According to transition-state theory on HSE06-D3(BJ)//r²SCAN+rVV10, (2,4-dimethylpentadienyl)(ethylcyclopentadienyl)ruthenium adsorbed on a full inhibitor layer of acetic acid (bound by AcOH + NH2* → C2H3O2* + NH3; 4.3 per nm²) on amorphous Si3N4 with 4.3 NH2 and 4.3 NH per 100 Å² of surface (1.16 nm² supercell) (remark: not checked against measurements; one patch of a glass that a learned potential made; the slab has a lower form; with estimated vibrations) has a Arrhenius activation energy of molecular desorption (250 °C) of 0.88 eV, a log10 of the rate constant of molecular desorption in s⁻¹ (150 °C) of 8.3, a log10 of the rate constant of molecular desorption in s⁻¹ (250 °C) of 10.4 and a log10 of the rate constant of molecular desorption in s⁻¹ (350 °C) of 11.7.
At the transition-state theory on optB88-vdW//r²SCAN+rVV10 level, bis(ethylcyclopentadienyl)ruthenium adsorbed on a full inhibitor layer of ethanol (bound by EtOH + OH* → C2H5O* + H2O; 4.1 per nm²), less one molecule per cell, on amorphous TiO2 with 4.1 OH per nm² (1.46 nm² cell) (remark: not checked against measurements; one patch of a glass that a learned potential made; with estimated vibrations) shows a Arrhenius activation energy of molecular desorption (250 °C) of 0.90 eV, a log10 of the rate constant of molecular desorption in s⁻¹ (150 °C) of 7.5, a log10 of the rate constant of molecular desorption in s⁻¹ (250 °C) of 9.6 and a log10 of the rate constant of molecular desorption in s⁻¹ (350 °C) of 11.0.
At the transition-state theory on r²SCAN+rVV10 level, aniline adsorbed on SiOCH model surface of methylated a-SiO2 (2.8 Si-CH3/nm², 1.4 OH/nm²) (1.45 nm² supercell) (remark: not checked against measurements; one patch of a glass that a learned potential made; the slab may have a lower form) shows a Arrhenius activation energy of molecular desorption (250 °C) of 0.82 eV, a log10 of the prefactor of molecular desorption in s⁻¹ (250 °C) of 17.6, a log10 of the rate constant of molecular desorption in s⁻¹ (150 °C) of 7.8, a log10 of the rate constant of molecular desorption in s⁻¹ (250 °C) of 9.7, a log10 of the rate constant of molecular desorption in s⁻¹ (350 °C) of 10.9 and a log10 of the rate constant of molecular desorption in s⁻¹ (450 °C) of 11.8.
According to transition-state theory on rev-vdW-DF2//r²SCAN+rVV10, tetrakis(dimethylamido)hafnium adsorbed on a full inhibitor layer of N,N-dimethylaniline (bound by PhNMe2 → C8H10N* + ½ H2; 2.0 per nm²) on clean (110) surface of tungsten (1.48 nm² supercell) (remark: not checked against measurements; with estimated vibrations) has a Arrhenius activation energy of molecular desorption (250 °C) of 0.65 eV, a log10 of the rate constant of molecular desorption in s⁻¹ (150 °C) of 11.3 and a log10 of the rate constant of molecular desorption in s⁻¹ (250 °C) of 12.8.
According to transition-state theory on optB88-vdW//r²SCAN+rVV10, MoCl5 adsorbed on a full inhibitor layer of acetic acid (bound by AcOH → C2H3O2* + ½ H2; 6.7 per nm²) on clean (111) surface of copper (1.48 nm² supercell) (remark: not checked against measurements; the adsorbed precursor is ionized, so this holds only at about one per cell; with estimated vibrations) has a Arrhenius activation energy of molecular desorption (400 °C) of 1.03 eV, a log10 of the rate constant of molecular desorption in s⁻¹ (250 °C) of 6.9, a log10 of the rate constant of molecular desorption in s⁻¹ (400 °C) of 9.1 and a log10 of the rate constant of molecular desorption in s⁻¹ (550 °C) of 10.5.
At the transition-state theory on rev-vdW-DF2//r²SCAN+rVV10 level, butylamine adsorbed on clean (0001) surface of ruthenium (1.01 nm² supercell) (remark: this method missed its lab check on desorption) shows a Arrhenius activation energy of molecular desorption (250 °C) of 1.54 eV, a log10 of the rate constant of molecular desorption in s⁻¹ (150 °C) of -0.2, a log10 of the rate constant of molecular desorption in s⁻¹ (250 °C) of 3.3, a log10 of the rate constant of molecular desorption in s⁻¹ (350 °C) of 5.7 and a log10 of the rate constant of molecular desorption in s⁻¹ (450 °C) of 7.4.
At the transition-state theory on rev-vdW-DF2//r²SCAN+rVV10 level, RuO4 adsorbed on hydroxylated m-ZrO2(-111), bridging OH coverage 4.5 nm⁻² (1.33 nm² supercell) (remark: not checked against measurements; includes a rearrangement of the surface) shows a Arrhenius activation energy of molecular desorption (250 °C) of 0.99 eV, a log10 of the rate constant of molecular desorption in s⁻¹ (150 °C) of 5.5, a log10 of the rate constant of molecular desorption in s⁻¹ (250 °C) of 7.8, a log10 of the rate constant of molecular desorption in s⁻¹ (350 °C) of 9.3 and a log10 of the rate constant of molecular desorption in s⁻¹ (450 °C) of 10.4.
According to transition-state theory on HSE06-D3(BJ)//r²SCAN+rVV10, tricarbonyl(trimethylenemethane)ruthenium adsorbed on a full inhibitor layer of trimethoxy(propyl)silane (bound by Si(nPr)(OMe)3 + H* → SiC5H13O2* + CH4O; 1.6 per nm²) on a-Ta2O5 (4.7 OH/nm²) (1.27 nm² supercell) (remark: not checked against measurements; one patch of a glass that a learned potential made; the slab has a lower form; with estimated vibrations) has a Arrhenius activation energy of molecular desorption (250 °C) of 0.63 eV, a log10 of the rate constant of molecular desorption in s⁻¹ (150 °C) of 10.0, a log10 of the rate constant of molecular desorption in s⁻¹ (250 °C) of 11.5 and a log10 of the rate constant of molecular desorption in s⁻¹ (350 °C) of 12.4.
According to transition-state theory on optB88-vdW//r²SCAN+rVV10, bis(ethylbenzene)molybdenum adsorbed on a full inhibitor layer of acetic acid (bound by AcOH → C2H3O2* + ½ H2; 5.6 per nm²), less one molecule per cell, on clean TiN(100) (1.78 nm² supercell) (remark: not checked against measurements; with estimated vibrations) has a Arrhenius activation energy of molecular desorption (250 °C) of 1.17 eV, a log10 of the rate constant of molecular desorption in s⁻¹ (150 °C) of 4.5, a log10 of the rate constant of molecular desorption in s⁻¹ (250 °C) of 7.2 and a log10 of the rate constant of molecular desorption in s⁻¹ (350 °C) of 8.9.
According to transition-state theory on r²SCAN+rVV10, (cyclopentadienyl)tris(dimethylamido)hafnium adsorbed on a full inhibitor layer of butylamine (bound by BuNH2 + OH* → C4H10N* + H2O; 4.2 per nm²) on a-HfO2 (6.7 OH/nm²) (1.19 nm² supercell) (remark: not checked against measurements; one patch of a glass that a learned potential made; with estimated vibrations) has a Arrhenius activation energy of molecular desorption (250 °C) of 0.73 eV, a log10 of the prefactor of molecular desorption in s⁻¹ (250 °C) of 19.1, a log10 of the rate constant of molecular desorption in s⁻¹ (150 °C) of 10.4 and a log10 of the rate constant of molecular desorption in s⁻¹ (250 °C) of 12.1.
According to transition-state theory on HSE06-D3(BJ)//r²SCAN+rVV10, GaCl3 adsorbed on amorphous Al2O3 with 7.2 OH per nm² (1.11 nm² cell) (remark: not checked against measurements; includes a surface proton's move; one patch of a glass that a learned potential made; the slab has a lower form) has a Arrhenius activation energy of molecular desorption (250 °C) of 2.17 eV, a log10 of the rate constant of molecular desorption in s⁻¹ (150 °C) of -8.6, a log10 of the rate constant of molecular desorption in s⁻¹ (250 °C) of -3.7, a log10 of the rate constant of molecular desorption in s⁻¹ (350 °C) of -0.3 and a log10 of the rate constant of molecular desorption in s⁻¹ (450 °C) of 2.1.
According to transition-state theory on HSE06-D3(BJ)//r²SCAN+rVV10, bis(tert-butylimido)bis(dimethylamido)molybdenum adsorbed on amorphous MoO3 with 4.1 OH per nm² (a model of molybdenum's native oxide) (1.46 nm² cell) (remark: not checked against measurements; an electron probably moves on adsorption; one patch of a glass that a learned potential made; the adsorbed molecule is an ion) has a Arrhenius activation energy of molecular desorption (250 °C) of 1.63 eV, a log10 of the rate constant of molecular desorption in s⁻¹ (150 °C) of 0.3, a log10 of the rate constant of molecular desorption in s⁻¹ (250 °C) of 4.1, a log10 of the rate constant of molecular desorption in s⁻¹ (350 °C) of 6.6 and a log10 of the rate constant of molecular desorption in s⁻¹ (450 °C) of 8.4.
According to transition-state theory on r²SCAN+rVV10, MoOF4 adsorbed on a full inhibitor layer of acetylacetone (enol) (bound by Hacac → C5H7O2* + ½ H2; 3.3 per nm²), less one molecule per cell, on clean (110) surface of molybdenum (1.54 nm² supercell) (remark: not checked against measurements; with estimated vibrations) has a Arrhenius activation energy of molecular desorption (400 °C) of 3.19 eV, a log10 of the prefactor of molecular desorption in s⁻¹ (400 °C) of 17.2, a log10 of the rate constant of molecular desorption in s⁻¹ (250 °C) of -13.5, a log10 of the rate constant of molecular desorption in s⁻¹ (400 °C) of -6.7 and a log10 of the rate constant of molecular desorption in s⁻¹ (550 °C) of -2.3.
At the transition-state theory on rev-vdW-DF2//r²SCAN+rVV10 level, MoCl5 adsorbed on a full inhibitor layer of butylphosphonic acid (bound by BuPO3H2 + OH* → PC4H10O3* + H2O; 5.6 per nm²), less one molecule per cell, on Cu2O(100) slab with 5.6 bridge-bonded OH per nm² (native Cu oxide model) (1.43 nm² supercell) (remark: not checked against measurements; its electronic state is in doubt; the adsorbed precursor is ionized, so this holds only at about one per cell; the reference layer relaxed to a lower form; with estimated vibrations) shows a Arrhenius activation energy of molecular desorption (400 °C) of 0.80 eV, a log10 of the rate constant of molecular desorption in s⁻¹ (250 °C) of 8.6, a log10 of the rate constant of molecular desorption in s⁻¹ (400 °C) of 10.4 and a log10 of the rate constant of molecular desorption in s⁻¹ (550 °C) of 11.5.
At the transition-state theory on r²SCAN+rVV10 level, bis(ethylcyclopentadienyl)ruthenium adsorbed on a full inhibitor layer of aniline (bound by aniline → C6H6N* + ½ H2; 2.0 per nm²), less one molecule per cell, on bare Co(0001) (1.47 nm² cell) (remark: not checked against measurements; with estimated vibrations) shows a Arrhenius activation energy of molecular desorption (250 °C) of 1.13 eV, a log10 of the prefactor of molecular desorption in s⁻¹ (250 °C) of 18.2, a log10 of the rate constant of molecular desorption in s⁻¹ (150 °C) of 4.8, a log10 of the rate constant of molecular desorption in s⁻¹ (250 °C) of 7.4 and a log10 of the rate constant of molecular desorption in s⁻¹ (350 °C) of 9.1.